{"compound": "MoRuAl", "space_group": "I4mm", "method": "TM", "cell volume per atom [Å³/atom]": 14}
{"compound": "Mg5ZnO6", "space_group": "P-6m2", "method": "mBJ", "calculated bandgap [eV]": 4.6}
{"compound": "SnTi2S2Se4", "space_group": "C2", "method": "optB88-vdW", "formation energy [eV atom⁻¹]": -1.0}
{"compound": "SrRuP", "space_group": "P4/nmm", "method": "r2SCAN+SOC", "density of states within about 0.4 eV of the Fermi energy [states/eV per atom]": 0.510}